* ScRhTe [F-43m]: a fit to the RPA's screening (on r2SCAN's bands) range-separation parameter 1.38 Å⁻¹
* SrY2S4 [#62]: an optimally tuned hybrid (PBE-based, with a spin-orbit correction) calculated Eg,dir − Eg,fund (OT hybrid functional) 0.00 eV
* Ba3V2O8 [R-3m]: Boltzmann equation in r2SCAN average phonon broadening relative to mode frequency at 300 K from the BTE with the r2SCAN functional 8.30 %
* BaGd2NiO5 [Immm]: GGA-PBEsol PBEsol orientation-averaged coefficient of linear thermal expansion α at 300 K in the full quasiharmonic approximation 13.5 ppm/K, fraction of the positive expansion contribution compensated by NTE modes (mode Grüneisen parameter γi < 0) at 300 K, calculated with PBEsol 0.00 %
* Mg2In2Se4S [P-3m1]: r²SCAN modulus of rigidity 14 GPa, modulus of elasticity in tension 36 GPa
* Li3SbSe4 [#31]: r2SCANh, of the electrons alone, at long wavelengths double refraction 0.045, index of refraction (n) 2.152
* YSc2S3 [#164]: r²SCAN volume per atom 18.8 Å^3/atom
* CaHg2Se2S [#36]: r2SCAN+rVV10 bulk elastic modulus 46 GPa
* Na2WO4 [Fd-3m]: r2SCAN+U bulk elastic modulus 60 GPa
* Hf2SiAs3 [#115]: isotropic Eliashberg theory in r2SCAN Tc (iso. Eliashberg, r2SCAN) 0.7 K
* TbCu3S3 [#148]: HSE (remark: 4f levels left out) calculated minimum direct band gap 2.47 eV, calculated band-gap energy (incl. SOC) 2.12 eV; vs experimental value: TbCu3S3 (trigonal, P-3): band gap = 1.62 eV (conductivity)
* La2CuBi4 [#115]: r2SCAN, from the optical spectrum conduction-electron plasma energy 4.86 eV